- La6Ge2AsTe3 [P-1], neutral La vacancy (next to 2 As, 1 Ge and 3 Te), 36-atom cell: DFT-r2SCAN (remark: doubtful: the average over energy may be far from the value at the Fermi level itself, and can even change the other way) density of states within about 0.4 eV of the Fermi level 0.276 states/eV per atom
- CSi [C2, monoclinic], gallium replacing silicon ($\mathrm{Ga_{Si}}$) (site 2 of 3), on 1 of 15 sublattice sites: GFN1-xTB (tight binding) density of states within about 0.4 eV of the Fermi level 0.192 states/eV per atom
- Pt2Pd4GeSi2 [P1], neutral Si vacancy (site 2 of 2), 27-atom cell: DFT-HSE06 density of states within about 0.4 eV of the Fermi level 0.270 states/eV per atom
- Rh$_3$Ru [I4/mmm, tetragonal], neutral antisite rhodium on the ruthenium sublattice ($\mathrm{Rh_{Ru}}$), 32 atoms per supercell: DFT-PBEsol density of states within about 0.4 eV of the Fermi level 1.190 states/eV per atom
- MnRh$_2$Ti$_3$ [P4/mmm, tetragonal], tungsten replacing titanium ($\mathrm{W_{Ti}}$) (14-fold site), on 1 of 12 sublattice sites: DFT-r2SCAN density of states within about 0.4 eV of the Fermi level 0.823 states/eV per atom
- HfRh$_6$Sb [P4/mmm, tetragonal], neutral antimony-site vacancy ($\mathrm{V_{Sb}}$), 32 atoms per supercell: r2SCAN+SOC density of states within about 0.4 eV of the Fermi level 0.784 states/eV per atom
- Mo$_4$Nb$_3$ [R$\bar{3}$, rhombohedral], tantalum replacing niobium ($\mathrm{Ta_{Nb}}$), x_Ta = 16.7%: vdW-DF2 density of states within about 0.4 eV of the Fermi level 0.632 states/eV per atom
- CoSb$_3$Zr$_5$ [P6$_3$/mcm, hexagonal], tantalum replacing zirconium ($\mathrm{Ta_{Zr}}$) (17-fold site), on 1 of 20 sublattice sites: HSE12s density of states within about 0.4 eV of the Fermi level 0.515 states/eV per atom